Simulation summary

PBE+D3(BJ) run on GaS₃Sc, 2D form finished: lattice constant a = 3.692 Å, mean distance to the nearest neighbour = 2.337 Å, height between the outermost atoms = 6.039 Å
PBE+D3(BJ) run on BrClPt, 2D form, bilayer, parallel stacking, Br over Cl finished: lattice constant a = 3.770 Å, mean distance to the nearest neighbour = 2.560 Å, height between the outermost atoms = 8.866 Å, spacing of the two layers' centres = 6.115 Å